Calculated properties

Calculations on a neutral missing Sn atom (VSn) in trigonal C3Si2Sn (P3m1) (24-atom cell, from the pure elements) with MS2 (remark: doubtful: it includes the strain energy of another functional's geometry) yield a formation energy of 4.71 eV.

Calculations on the (110) surface of zircon-type LuVO4 (I41/amd) (10.0 Å film) with r2SCAN+rVV10 yield an ionization energy of 7.93 eV.

With PBEsol, we obtain for monoclinic ordered In0.5Ga0.25Al0.25P (010) (Cm) (6.0 Å film) an ionization energy of 5.41 eV.

With PBEsol, we obtain for Pb substituting for Li in KLiTe (P4/nmm) (under +1.5% of biaxial strain in the (001) plane, 1 in 8) (remark: doubtful: the moment doesn't fit the electron count, so bands are partly filled on this k-mesh) a net spin moment of the cell of 0.776 μB and a largest spin moment on one atom of 0.153 μB.